First-principles data

According to Hartree-Fock, Rb$_2$K$_2$HgP$_2$ in #166 has a computed widest band gap in the vicinity of the Fermi level of 6.434 eV and a computed HOMO-LUMO gap of 6.434 eV.
According to r²SCAN+D3(BJ)+SOC, the CuBiSF$_2$(100) surface in #63 (d$_{slab}$ = 3.8 Å) (remark: doubtful: it includes the strain energy of another functional's geometry) has a surface formation energy of 0.32 J/m^2.
According to DFT-LDA, Au3In5Sb in Imm2 (remark: doubtful: it includes the strain energy of another functional's geometry) has an E$_f$ of -0.14 eV/atom.
At the r²SCAN+D3(BJ)-ATM level, an In$_{Sn}$ center in Sr$_2$SnI$_6$ in #166 (site fraction 1/4) shows a substitutional energy of 0.24 eV.
At the DFT (PBEsol) level, the TaNb$_4$Ru$_5$(101) surface in #83 (d$_{slab}$ = 11.2 Å) shows an electron work function of 4.01 eV.
At the MACE-MPA-0 (machine-learned potential) level, MgCo$_5$Ga$_4$ in #123 shows an elastic stiffness coefficient c$_{44}$ of 97.89 GPa, a VRH Poisson's ratio of 0.295, a longitudinal wave velocity of the polycrystalline aggregate of 5.566 km s⁻¹, a shear sound speed (polycrystalline) of 2.999 km s⁻¹ and a θ$_D$^el of 431.5 K.
According to HISS+SOC, a (010) film of Ba2PtAuAl4 (about 8 Å thick (on the ordered crystal's own axes), with Ga for the outermost Al) has an electron work function of 3.78 eV.
According to GAM, Ta2Se3 in P21/m (remark: doubtful: it includes the strain energy of another functional's geometry) has an E$_f$ of -0.21 eV/atom.